{"compound": "gaseous AsMe2(SMe)", "system": "name: (methanethiolato)dimethylarsine", "method": "binary-encounter-Bethe (BEB) theory on G0W0 levels//ωB97X-D3(BJ)", "remark": "this method missed its lab check", "total electron-impact ionization cross section at the peak [Å²]": 18.4}
{"compound": "gaseous InMe(NMe3)", "system": "name: methyl(trimethylamine)indium", "method": "binary-encounter-Bethe (BEB) theory on Hartree-Fock orbitals with an ωB97M-V threshold", "remark": "this method missed its lab check", "total electron-impact ionization cross section at the peak [Å²]": 18.2}
{"compound": "gaseous Zr(OH)4", "system": "name: tetrahydroxozirconium", "method": "binary-encounter-Bethe (BEB) theory on G0W0 levels//ωB97X-D3(BJ)", "remark": "not checked against measurements", "total electron-impact ionization cross section at the peak [Å²]": 13.1, "electron impact energy at maximum σ_ion [eV]": 88}
{"compound": "gaseous Al(NEtMe)3", "system": "name: tris(ethylmethylamido)aluminium", "method": "binary-encounter-Bethe (BEB) theory on Hartree-Fock orbitals with an ωB97M-V threshold", "remark": "this method missed its lab check", "total electron-impact ionization cross section at the peak [Å²]": 34.1}
{"compound": "gaseous C6H5I", "system": "name: iodobenzene", "method": "binary-encounter-Bethe (BEB) theory on G0W0 levels//ωB97X-D3(BJ)", "remark": "this method missed its lab check", "total electron-impact ionization cross section at the peak [Å²]": 19.1}
{"compound": "gaseous AsH2(OtBu)", "system": "name: (tert-butoxy)arsine", "method": "binary-encounter-Bethe (BEB) theory on Hartree-Fock orbitals with an ωB97M-V threshold", "remark": "this method missed its lab check", "total electron-impact ionization cross section at the peak [Å²]": 16.1}
{"compound": "gaseous RhI", "system": "name: rhodium monoiodide", "method": "binary-encounter-Bethe (BEB) theory on G0W0 levels//ωB97X-D3(BJ)", "remark": "not checked against measurements", "total electron-impact ionization cross section at the peak [Å²]": 12.7, "electron impact energy at maximum σ_ion [eV]": 60}
{"compound": "gaseous MgH2", "system": "name: magnesium dihydride", "method": "binary-encounter-Bethe (BEB) theory on Hartree-Fock orbitals with an ωB97M-V threshold", "remark": "this method missed its lab check", "total electron-impact ionization cross section at the peak [Å²]": 4.40}
{"compound": "gaseous MnMe2", "system": "name: dimethylmanganese", "method": "binary-encounter-Bethe (BEB) theory on G0W0 levels//ωB97X-D3(BJ)", "remark": "not checked against measurements", "total electron-impact ionization cross section at the peak [Å²]": 10.6, "electron impact energy at maximum σ_ion [eV]": 75}
{"compound": "gaseous MnI(CO)4", "system": "name: tetracarbonyliodomanganese", "method": "binary-encounter-Bethe (BEB) theory on G0W0 levels//ωB97X-D3(BJ)", "remark": "not checked against measurements", "total electron-impact ionization cross section at the peak [Å²]": 20.4, "electron impact energy at maximum σ_ion [eV]": 86}
{"compound": "gaseous Pd(NH2)(acac)", "system": "name: (acetylacetonato)(amido)palladium", "method": "binary-encounter-Bethe (BEB) theory on Hartree-Fock orbitals with an ωB97M-V threshold", "remark": "not checked against measurements", "total electron-impact ionization cross section at the peak [Å²]": 21.2, "electron impact energy at maximum σ_ion [eV]": 84}
{"compound": "gaseous Hf(NMe2)2(OEt)", "system": "name: bis(dimethylamido)(ethoxo)hafnium", "method": "binary-encounter-Bethe (BEB) theory on G0W0 levels//ωB97X-D3(BJ)", "remark": "not checked against measurements", "total electron-impact ionization cross section at the peak [Å²]": 31.1, "electron impact energy at maximum σ_ion [eV]": 72}
{"compound": "gaseous SiCl3(OCH2CF3)", "system": "name: trichloro(2,2,2-trifluoroethoxy)silane", "method": "binary-encounter-Bethe (BEB) theory on Hartree-Fock orbitals with an ωB97M-V threshold", "remark": "this method missed its lab check", "total electron-impact ionization cross section at the peak [Å²]": 17.7}
{"compound": "gaseous B(OH2)", "system": "name: aquaboron", "method": "binary-encounter-Bethe (BEB) theory on G0W0 levels//ωB97X-D3(BJ)", "remark": "this method missed its lab check", "total electron-impact ionization cross section at the peak [Å²]": 5.55}
{"compound": "gaseous PdCl2(PMe3)", "system": "name: dichloro(trimethylphosphine)palladium", "method": "binary-encounter-Bethe (BEB) theory on G0W0 levels//ωB97X-D3(BJ)", "remark": "not checked against measurements", "total electron-impact ionization cross section at the peak [Å²]": 26.6, "electron impact energy at maximum σ_ion [eV]": 71}
{"compound": "gaseous WOCl4(AsH3)", "system": "name: (arsine)tetrachlorooxotungsten", "method": "binary-encounter-Bethe (BEB) theory on G0W0 levels//ωB97X-D3(BJ)", "remark": "not checked against measurements", "total electron-impact ionization cross section at the peak [Å²]": 24.8, "electron impact energy at maximum σ_ion [eV]": 70}